rev-vdW-DF2 run on amorphous SiO2 with a surface OH density of 4.1 nm⁻², band of the Si-O stretch of OH bonded to Si (2 modes per cell) at the reacting site before the step O-H* + (O)2Hf(NEtMe)2* → (O)3Hf(NEtMe)* + HNEtMe (earlier: Hf(NEtMe)4 binds at O-H and loses NEtMe as HNEtMe, then the grafted group loses NEtMe as HNEtMe to another O-H), 1.5 nm² cell (remark: not checked against measurements; one small patch, and a learned potential made the glass) finished: IR intensity per cell with the field normal to the surface = 58 km/mol